Simulation summary

Cd3InAlO6 [R3m], neutral H interstitial, 33-atom cell, from the pure elements by SevenNet-l3i5 (machine-learned potential) => defect formation energy -0.17 eV
Ca2Pt4Si3Zn [P-4m2], neutral Ca-on-Zn antisite (Ca(Zn)), 40-atom cell, from the pure elements by SOGGA (remark: doubtful: it includes the strain energy of another functional's geometry) => defect formation energy 0.50 eV
GeN8Y6Zn [P-42m], neutral Y self-interstitial (Y(i)), 32-atom cell, from the pure elements by PET-OMat-S (machine-learned potential) => defect formation energy -0.98 eV
wurtzite-stannite Cu2GeMnS4, neutral Ge vacancy (V(Ge)), 32-atom cell, from the pure elements by HSE (remark: doubtful: it includes the strain energy of another functional's geometry) => defect formation energy 4.84 eV
In3P2Sb [P3m1], neutral P-on-Sb antisite (P(Sb)) (site 1 of 2), 48-atom cell, from the pure elements by GGA-PBEsol => defect formation energy -0.45 eV
AlAsGa7P7 [Cm], neutral P vacancy (V(P)) (site 6 of 7), 32-atom cell, from the pure elements by LDA (remark: doubtful: it includes the strain energy of another functional's geometry) => defect formation energy 3.41 eV
InNi5V [P4/mmm], neutral vanadium-on-Ni antisite (10-fold site), 28-atom cell, from the pure elements by GGA-PBEsol => defect formation energy 1.15 eV
AlGaN3Sc [Cmc2_1], neutral Sc self-interstitial (Sc(i)), 24-atom cell, from the pure elements by mBEEF (remark: doubtful: it includes the strain energy of another functional's geometry) => defect formation energy 4.72 eV
SrMg2Ag2Sn2 [R-3m], neutral Sr-on-Mg antisite, 28-atom cell, from the pure elements by SevenNet-l3i5 (machine-learned potential) => defect formation energy 0.15 eV
Co3Ni5 [Pmm2], neutral Ni vacancy (V(Ni)) (site 2 of 5), 32-atom cell, Co-rich by GGA-PBEsol => defect formation energy 1.63 eV
AsBr2ClSr3 [P4/mmm], neutral Cl-on-Br antisite (Cl(Br)), 28-atom cell, from the pure elements by GGA-PBEsol => defect formation energy -0.33 eV
AgLa2Si2 [P4/mbm], neutral Ag-on-Si antisite (Ag(Si)), 30-atom cell, from the pure elements by GGA-PBEsol => defect formation energy 1.16 eV
GaIn5PSb5 [Cm], neutral In vacancy (V(In)) (site 5 of 5), 36-atom cell, from the pure elements by PET-OMAD-S (machine-learned potential) => defect formation energy 1.84 eV
Pb2STe [P-1], neutral Te-on-Pb antisite (Te(Pb)) (next to 2 S and 4 Te), 32-atom cell, from the pure elements by mBEEF (remark: doubtful: it includes the strain energy of another functional's geometry) => defect formation energy 1.35 eV
CaLaRh2 [P4/mmm], neutral La-on-Ca antisite (La(Ca)), 32-atom cell, from the pure elements by GGA-PBEsol => defect formation energy -0.48 eV
HfN6Ta3 [P2_1/m], neutral Ta vacancy (V(Ta)) (site 1 of 3), 40-atom cell, from the pure elements by r²SCAN => defect formation energy 6.28 eV
Ge2SnSr2 [P4/mbm], neutral Ge vacancy (V(Ge)), 30-atom cell, from the pure elements by optB88-vdW (remark: doubtful: it includes the strain energy of another functional's geometry) => defect formation energy 0.77 eV
Hf4SSe3Te4 [Pm], neutral Hf vacancy (V(Hf)) (site 2 of 4), 24-atom cell, from the pure elements by SCAN+rVV10 (remark: doubtful: it includes the strain energy of another functional's geometry) => defect formation energy 4.80 eV
As2BiSc4 [P2_1/m], neutral Bi vacancy (V(Bi)), 28-atom cell, from the pure elements by HSE (remark: doubtful: it includes the strain energy of another functional's geometry) => defect formation energy 3.37 eV
Co2MoRu7 [Cm], neutral Ru vacancy (V(Ru)) (site 7 of 7), 30-atom cell, from the pure elements by HSE (remark: doubtful: it includes the strain energy of another functional's geometry) => defect formation energy 2.54 eV
MgPb4Se5 [C2/m], neutral Se-on-Pb antisite (Se(Pb)) (site 1 of 2), 30-atom cell, from the pure elements by LAK (remark: doubtful: it includes the strain energy of another functional's geometry) => defect formation energy 2.49 eV
N4Ta2TiZr [Pmm2], neutral Ta-on-Ti antisite (Ta(Ti)), 32-atom cell, from the pure elements by r2SCAN+SOC (remark: doubtful: it includes the strain energy of another functional's geometry) => defect formation energy 1.24 eV
GaHf4In [P4/mcc], neutral Hf-on-Ga antisite (Hf(Ga)), 24-atom cell, from the pure elements by SevenNet-l3i5 (machine-learned potential) => defect formation energy 2.31 eV
KPbP [P63mc], neutral P-on-Pb antisite, 24-atom cell, from the pure elements by SevenNet-0 (machine-learned potential) => defect formation energy -0.14 eV